DFT (r2SCAN) predicts that Y2Be2SiO7 (P-421m, no. 113) (remark: signs depend on the cell's orientation) has a piezoelectric stress coefficient (e14) of 0.49 C/m² and a piezoelectric stress coefficient (e36) of 0.37 C/m².

DFT (r2SCAN) gives Nb3Sb2Te5 (I-43m) (remark: signs depend on the cell's orientation) a piezoelectric stress coefficient (e14) of -0.05 C/m².

r2SCAN+rVV10 and r2SCAN predicts that ordered In0.875Al0.125P (F-43m, no. 216) (remark: signs depend on the cell's orientation) has a piezoelectric stress coefficient (e14) of -0.04 C/m².

DFT (r2SCAN) gives ZnGa2Se2S2 (P1) (remark: signs depend on the cell's orientation) a piezoelectric stress coefficient (e11) of 0.04 C/m², a piezoelectric stress coefficient (e12) of 0.01 C/m², a piezoelectric stress coefficient (e13) of 0.02 C/m², a piezoelectric stress coefficient (e14) of -0.07 C/m², a piezoelectric stress coefficient (e15) of 0.02 C/m² and a piezoelectric stress coefficient (e16) of -0.01 C/m².